Simulation summary

formula & case & functional & remark & log10 permeability coefficient (mol m⁻¹ s⁻¹ Pa⁻¹) for that cell at 25 °C, dilute gas & log10 permeability coefficient (mol m⁻¹ s⁻¹ Pa⁻¹) for that cell at 200 °C, dilute gas & log10 permeability coefficient (mol m⁻¹ s⁻¹ Pa⁻¹) for that cell at 400 °C, dilute gas \\
\hline
Ga$_{2}$O$_{3}$ in the amorphous state & one N2 molecule, at one cell's bottleneck, in a ring of 5 Ga and 5 O atoms, centred 1.44 Å from the nearest atom of the undisturbed glass, closest contact N to Ga 2.26 Å & transition-state theory on r2SCAN+rVV10 & not checked against measurements; a learned potential made the glass; bonds of the glass change; for the intact gas, which may also react with the glass; a lower path may be missing; uncertain by an order of magnitude or more; a real film may be far more permeable & -81.5 & -57.2 & -44.8 \\
As$_{2}$Se$_{3}$ in the amorphous state & one triplet O2 molecule, at the migration bottleneck of one glass model, centred 2.51 Å from the nearest atom before gas insertion, tightest contact 2.64 Å from guest O to host As & transition-state theory on r2SCAN+rVV10 & not checked against measurements; a learned potential made the glass; the search can miss sites where the gas takes an electron or reacts; what the saddle joins is unconfirmed; the barrier is only a lower bound for its path; uncertain by an order of magnitude or more; a real film may be far more permeable & -29.8 & -24.2 & -21.3 \\